MgHfPt14 (P4/mmm), neutral B interstitial, 32-atom cell by r2SCAN => maximum host-atom displacement 0.120 Å
(11$\bar{2}$0) potassium tantalate surface (#148), 10.9 Å slab by r2SCAN => ionisation energy 6.8 eV
FrNa$_{2}$P (#59) by HSE06 => calculated E$_{g}$ (direct) 0.694 eV
HfZrTiN3 (P2/m), neutral Ti vacancy (site 1 of 2), 24-atom cell, from the pure elements by PET-OMat-S (machine-learned potential) => E$_{form}$ 3.0 eV
lanthanum yttrium oxide (#187), N atom occupying an O lattice site, sublattice concentration 1/18 by PBEsol => substitutional energy 5.4 eV
(11$\bar{2}$0) Fe$_{7}$Co surface (#187), 3.6 Å slab by EAM (force field) => E$_{surf}$ 1.7 J/m²
L12 TiAl3 (Pm-3m), Ag substituting for Ti, 1 in 8 by PET-OMAD-S (machine-learned potential) => substitutional energy 1.8 eV
V$_{3}$Al (#223), Ge atom occupying an Al lattice site, 25% Ge-doped by LDA (VWN) => mean density of states in a window of roughly ±0.4 eV centred on E$_{F}$ 1.473 states/eV per atom, total spin moment m$_{s}$ of the cell 0.001 Bohr magnetons, max. atomic spin moment m$_{s}$ 0.000 Bohr magnetons
Zr$_{2}$Ta$_{2}$MoC$_{5}$ (#44) by r²SCAN+rVV10 => mean density of states in a window of roughly ±0.2 eV centred on E$_{F}$ 0.313 states/eV per atom
KHfBr$_{2}$Cl (#63) by r2SCAN => mean density of states in a window of roughly ±0.4 eV centred on E$_{F}$ 0.361 states/eV per atom
Ti$_{2}$W$_{3}$C$_{2}$N$_{3}$ (#156), F atom occupying a C lattice site (next to 6 W), sublattice concentration 1/8 by HSE06 (remark: doubtful: it includes the strain energy of another functional's geometry) => substitutional energy 3.5 eV
MgV$_{4}$GaC$_{2}$ (#187) by HSE06 => mean density of states in a window of roughly ±0.2 eV centred on E$_{F}$ 0.385 states/eV per atom